Computed values

## rhombohedral NbW₄Ta₂ (R-3m)
hybrid DFT (HSE06) results
remark: doubtful: it includes the strain energy of another functional's geometry
enthalpy of formation: -0.06 eV per atom

## tetragonal RuMo₂Nb₃ (P4/mmm)
DFT-PBEsol results
enthalpy of formation: -0.18 eV per atom

## tetragonal CoNiCu₂ (P4/mmm)
DFT-PBEsol results
enthalpy of formation: 0.16 eV per atom

## trigonal Mg₄SiGeO₈ (P3m1)
DFT (LDA) results
remark: doubtful: it includes the strain energy of another functional's geometry
enthalpy of formation: -2.90 eV per atom

## rhombohedral CaB₂HfO₆ (R-3c)
DFT (r2SCAN) results
enthalpy of formation: -3.19 eV per atom

## trigonal SnHfSe₃Te (P3m1)
vdW-DF3-opt1 results
enthalpy of formation: -0.74 eV per atom

## monoclinic PbBaO₃ (C2/m)
r²SCAN+rVV10 results
enthalpy of formation: -1.87 eV per atom

## Sc2CuAl3 (R-3m)
DFT-PBEsol results
enthalpy of formation: -0.49 eV per atom

## tetragonal ZnPtIrTa (I-4m2)
vdW-DF results
enthalpy of formation: -0.61 eV per atom

## tetragonal MgKRbGeO₄ (I-4)
DFT (LDA) results
enthalpy of formation: -2.29 eV per atom

## monoclinic Cu₂MgGeTeSe₃ (Cm)
PET-OMAD-S (machine-learned potential) results
enthalpy of formation: -0.40 eV per atom

## triclinic Sn₂S₃Se (P-1)
HSE06+D3(BJ) results
enthalpy of formation: -0.57 eV per atom

## rhombohedral Sn₂Cd₂S₃Se (R3m)
DFT (r2SCAN) results
enthalpy of formation: -0.56 eV per atom

## rhombohedral Cu₅Cd₂O₇ (R3m)
SCAN+rVV10 results
remark: doubtful: it includes the strain energy of another functional's geometry
enthalpy of formation: -0.71 eV per atom

## orthorhombic Mo₅Nb (Cmmm)
RPA@r²SCAN results
enthalpy of formation: -0.08 eV per atom

## cubic Bi₃Sn₄In₄Sb (P-43m)
DFT (r2SCAN) results
enthalpy of formation: 0.17 eV per atom